Formula & Space group & Case & Method & Remark & Result & experiment \\
\hline
C40 CrSi2 & P6222 & -2% uniaxial strain along [11-20] & HSE06 & - & calculated minimum direct band gap 1.680 eV; E_strain 6.679 meV atom⁻¹; tension-positive uniaxial stress -9.339 GPa & unstrained CrSi2 (P6222): smallest direct gap = 0.67 eV (optical absorption) \\
Sc₂GaF₉ & No. 164 & -1.2% [0001] uniaxial strain & BEEF-vdW & - & calculated minimum direct band gap 6.482 eV & - \\
BaSr3Zr4O12 & P-42m & - & PBEsol & - & calculated minimum direct band gap 3.643 eV & - \\
Mo₂SSeTe₂ & No. 156 & - & N12-SX & doubtful & calculated minimum direct band gap 0.470 eV & - \\
Sr₂NiPtO₆ & No. 164 & fixed Ba₂NiPtO₆ cell & LDA+U & - & calculated minimum direct band gap 1.255 eV & - \\
Hf2ZrS3Se3 & Cm & - & SCAN0 & - & calculated minimum direct band gap 2.386 eV & - \\
Mg₃Sb₂O₈ & No. 64 & - & DD-PBE0 & - & calculated minimum direct band gap 4.337 eV & - \\
Pb4Cd2Se3Te3 & Cm & at 4.5 GPa & r²SCAN & - & calculated minimum direct band gap 0.964 eV & - \\
elpasolite Cs2NaYBr6 & Fm-3m & +1.6% biaxial strain in the (001) plane, other dimensions held & PBE0@PBE & - & calculated minimum direct band gap 6.406 eV & - \\
TlYbF3 & Pm-3m & on the lattice of CsYbF3 & HSE06 & 4f levels left out & calculated minimum direct band gap 5.715 eV; median photon energy hν for optical transitions 9.576 eV & - \\
NaLi₃Au₄Br₈ & No. 166 & +2.4% (0001) biaxial strain, out-of-plane dimension fixed & HSE06 & - & calculated minimum direct band gap 4.045 eV; E_strain 2.091 meV atom⁻¹; average in-plane stress (σxx + σyy)/2 (tensile > 0) 0.508 GPa & - \\
SbTeCl & - & nanosheet & PBEsol & - & calculated minimum direct band gap 1.969 eV & - \\
AlB₄N₅ & No. 82 & - & TPSS & - & calculated minimum direct band gap 4.664 eV & - \\
C₈H₄N₂ & No. 14 & P = 1 GPa & DD-RSH-CAM & - & calculated minimum direct band gap 5.611 eV & - \\
Sn₂GeSe₆ & - & nanosheet, in-plane strain: +1%, biaxial & PBEsol & - & calculated minimum direct band gap 0.374 eV & - \\
BaSeP₂O₈ & No. 12 & - & r²SCAN & - & calculated minimum direct band gap 3.549 eV & - \\